r2SCAN+U and HSE06 predicts that MnTiV2O6 (P1, No. 1) (remark: signs depend on the cell's orientation) has a piezoelectric coefficient d31 of -1.3 pC/N, a piezoelectric coefficient d32 of -0.9 pC/N, a piezoelectric coefficient d33 of 1.2 pC/N, a piezoelectric coefficient d34 of -2.4 pC/N, a piezoelectric coefficient d35 of -0.6 pC/N and a piezoelectric coefficient d36 of 0.5 pC/N.
r2SCAN+U+rVV10 and HSE06 gives MoCl3 (P-31c, No. 163) a largest ω_LO among the polar modes of 342 cm-1.
r2SCAN meta-GGA gives ordered Hg0.125Cd0.875Te (F-43m, No. 216) a fixed-lattice dE_VBM/dT at 300 K of 0.13 meV/K, a fixed-lattice zero-point renormalisation of the valence band edge of 21 meV and a VBM renormalization at 300 K without thermal expansion of 50 meV.
r2SCAN+rVV10 gives Ba2HfTe2S2 (I4/mmm) (remark: without LO-TO splitting) a top zone-centre optical mode of 320 cm-1.